Calculated properties

| formula | symmetry | method | result |
|---|---|---|---|
| hexagonal EuYbSn | P63/mmc, hexagonal | r²SCAN | minimum ytterbium–tin bond distance d_min 3.13 Å; closest Eu–Eu contact distance 3.55 Å |
| triclinic C24H10Br2F8N4 | P-1, triclinic | r²SCAN+rVV10 | hull distance 380 meV/atom; cohesive energy (E_coh) 5.18 eV/atom; ρ 2.06 g cm⁻³ |
| monoclinic Nb2RhPt6 | C2/m, monoclinic | r²SCAN | average net Bader charge per Nb atom 1.64 e; average net Bader charge per Rh atom -0.23 e; average net Bader charge per Pt atom -0.51 e |
| YP7 | P21/c | r²SCAN + SOC | magnitude of the valence-band spin splitting 0.00 meV; valence-band spin-splitting constant 0.00 eV Å; spin splitting Δ_CB 0.00 meV; conduction band spin splitting parameter α_c 0.00 eV Å |
| Zr4ZnSi | P4/mcc | r²SCAN | absorption cross section per particle volume (C_abs/V) for a small sphere immersed in water, 400 to 700 nm 17 μm²/μm³; absorption cross section per particle volume (C_abs/V) for a small sphere immersed in water, 700 to 1350 nm 5.0 μm²/μm³ |
| tetragonal BaSr2LaPd | P4/mmm, tetragonal | r²SCAN | EFG V_zz (Pd) 16.1 ×10²¹ V/m²; Pd quadrupolar asymmetry parameter η_Q 0.00; Pd quadrupolar coupling constant C_Q (absolute value) 257 MHz; highest ν_NQR(Pd) 77.2 MHz |
| orthorhombic CoTe2O5 | Pbcn, orthorhombic | HSE | calculated energy band gap 3.1 eV |
| tetragonal RhPt2Cu | P4/mmm, tetragonal | r²SCAN | DOS at the Fermi level (SOC included) 0.79 per eV per atom; cohesive energy with SOC 4.95 eV/atom |
| SrAu5Ga2 | Immm | r²SCAN | Ga quadrupolar coupling constant C_Q (absolute value) 35.2 MHz; highest ν_NQR(Ga) 18.0 MHz |
| triclinic C36H34CoN2O6 | P-1, triclinic | r²SCAN+rVV10 | avg. Bader vol. (N) 11.3 Å3; avg. Bader vol. (H) 6.5 Å3; avg. Bader vol. (Co) 10.4 Å3; avg. Bader vol. (C) 10.3 Å3; avg. Bader vol. (O) 15.9 Å3 |
| orthorhombic NaMgAsO4 | Pnma, orthorhombic | r²SCAN | m_h* along b 2.6 m_e; effective mass of holes in the a direction 16 m_e; c-axis hole effective mass 40 m_e |
| tetragonal La2Cu4Zn3Al | P-4m2, tetragonal | r²SCAN | ω_p 3.75 eV; r.m.s. Fermi speed 4.01 ×10⁵ m/s; resistivity–mean free path product (ρλ) 15.3 ×10⁻¹⁶ Ω m²; ω_p,min 3.00 eV; Drude plasma energy (maximum over directions) 4.07 eV; product of bulk resistivity and mean free path (ρ_0λ) along the optimal axis 12.7 ×10⁻¹⁶ Ω m² |
| SrCePuN3 | P21/m | r²SCAN | electron effective mass along the b axis 6.2 m_e; electron effective mass at 2° from the normal to the bc plane 10 m_e; m_e* (2° from [001]) 32 m_e |
| Sr3Pt2Sn3 | Cmcm | r²SCAN | absorption cross section per particle volume (C_abs/V) for a small sphere immersed in water, 400 to 700 nm 21 μm²/μm³; absorption cross section per particle volume (C_abs/V) for a small sphere immersed in water, 700 to 1350 nm 8.5 μm²/μm³ |
| monoclinic ScPd6Ga2 | C2/m, monoclinic | r²SCAN | colour parameter L* 76; CIELAB a* 4; b* value 1; chroma C* 4 |
| tetragonal NiPt6Zn | P4/mmm, tetragonal | r²SCAN | Ni-projected spin moment magnitude from a calculation with spin-orbit coupling 1.01 Bohr magnetons |